Calculated properties

B3LYP-D4/C-PCM predicts that the third transition state in the aqueous oxidation of the Si-Si bond of Si(OH)3-Si(SiH3)2GeH3 (a cluster model of SiGe) by peracetic acid (3 further explicit waters, etchant at 1 mol/L, multistep oxidation; at this point: Si-O forms, Si-Si breaks, O-O breaks and H transfer) has a silicon–silicon separation along the bond to the leaving group of 2.429 Å and an abs(ν<sub>imag</sub>) of 427 cm^-1. DFT (LDA) predicts that polar orthorhombic (Pca21) HfO<sub>2</sub> with Sn on 6.25% of the cation sites ((111) film biaxially strained by +2%, one Hf<sub>30</sub>Sn<sub>2</sub>O<sub>64</sub> SQS, P reversal in 32 f.u., lowest path found, path unconstrained) (remark: not checked against measurements) has a switching barrier E<sub>b</sub> of 37.1 meV per formula unit. RPBE on rescaled rev-vdW-DF2 geometries gives O out-diffusion at the Rh(111) surface (weakest-bound of 8 O adatoms per supercell (14.2 atoms/nm²), from its preferred site 2.15 to 4.3 Å below the surface to its preferred subsurface site in the top 2.15 Å, others still adsorbed) (remark: not checked against measurements) an energy barrier for the entire pathway, neglecting zero-point vibrational energy of 1.11 eV. DD-RSH-CAM gives Sn on As's site in Al8SbAs7 (space group F-43m) (an ordered alloy, on the 24g site with 4 Al neighbours at a mean 2.47 Å) (remark: this method missed its lab check on levels) a ZPL (e⁻ capture at q = 0) of 0.94 eV, a Franck–Condon relaxation energy on electron trapping by the 0 charge state of 0.28 eV, an avg. phonon energy (e⁻ capture at q = 0) of 36 meV, a lower limit on the Huang–Rhys factor for electron capture by a center of charge 0 of 7.9, a classical barrier for electron capture by multiphonon emission at a center of charge 0 of 0.39 eV and a photoluminescence peak energy for radiative recombination of a conduction-band electron with the defect in charge state 0 of 0.66 eV. RPBE//r²SCAN+rVV10 gives the reaction CuCl2(TMEDA)* + 2 H* (on O) → Cu vacancy holding 2 H + CuCl2(TMEDA)(g) (TMEDA = tetramethylethylenediamine) at a top Cu atom (originally bonded to 3 O) on clean CuO(111) (surface area of 1.39 nm² per cell) (remark: not checked against measurements; a state may be metastable; another spin state is close in energy; its electronic state is in doubt; r2SCAN+rVV10 distorts this crystal's cell) a desorption energy of the volatile etch product of 0.98 eV. r²SCAN+rVV10 predicts that the ligand transfer Cl* + SiI(CH3)3 → I* + SiCl(CH3)3, which hands I to a top Hf atom (originally bonded to 4 O and 3 Cl) on Cl-terminated m-HfO<sub>2</sub>(-111) (9.2 Cl nm⁻²) (surface area of 1.31 nm² per cell) (remark: this method missed its lab check on barriers; a far lower form of the product probably exists; a lower path may exist; includes the strain of a crowded layer) has a reverse activation energy from an intermediate of 0.23 eV. DFT-r2SCAN predicts that an O atom (of a hydroxyl; neighbours Ga at 1.95 Å (which has 5 O), Ga at 2.06 Å (5 O), In at 2.39 Å (6 O); H at 0.973 Å; 0.97 Å from the defect) at interstitial H (charge +1; as a hydroxyl; nearest metals Ga at 2.3 Å, Ga at 2.4 Å, In at 2.8 Å, Ga at 3.0 Å and Ga at 3.0 Å) in amorphous indium-gallium oxide (1:2 In:Ga) (remark: such values missed their lab check; a learned potential made the glass) has an oxygen-17 quadrupolar coupling C_Q of 6.55 MHz and an electric field gradient asymmetry parameter of 0.78. r²SCAN+rVV10 gives a gain peak (mostly the O-H stretch of hydrogen-bonded OH bonded to Si; the lower in wavenumber of 2 such) in the infrared difference spectrum (after less before, reacting groups only, field normal to the surface, 20 cm-1 line width) of the step O-H* + Si(nPr)(OMe)3 → O-Si(OMe)3* + C3H8 on amorphous SiO2 with 4.1 OH per nm² (1.5 nm² cell) (remark: not checked against measurements; one small patch, and a learned potential made the glass; the product may have lower forms) a per-cell gain in infrared absorption intensity, given as that of one equally tall line of 39 km/mol. binary-encounter-Bethe (BEB) theory on G0W0 levels//ωB97X-D3(BJ) predicts that gaseous IrFCl (name: chlorofluoroiridium) (remark: not checked against measurements) has a maximum total ionisation cross section by electron impact of 10.0 Å² and a peak position of the electron-impact ionization cross section of 82 eV. harmonic transition-state theory on rev-vdW-DF2 gives CH<sub>3</sub>OH* → CH<sub>3</sub>O* + H* on Ru(0001) precovered with 5.9 Cl/nm² (in-plane cell area 1.02 nm²) (remark: this method missed its lab check on clean surfaces' barriers; any barrier to entering the layer is left out) a log10 of the reactive uptake coefficient at 300 °C, excluding site blocking by the layer of -2.8. DD-PBE0 on HSE06 geometries gives the lithium-nitrogen pair (Li<sub>i</sub>–N<sub>O</sub>) in monoclinic gallia (q = +1, S = 1/2, 3-fold coordinated O site with a mean Ga–O distance of 1.87 Å, approximate C1 symmetry) a spin population summed over all Ga atoms of -0.01 electrons, a spin population summed over all Li atoms of 0.00 electrons, a spin population summed over all N atoms of 0.89 electrons and a spin population summed over all O atoms of 0.12 electrons. ωB97X-D3(BJ) predicts that the gas-phase oxidative addition Rh(MeCp) + HBr → RhH(MeCp)Br has a Hirshfeld atomic charge q(Rh) in the product of 0.28 e.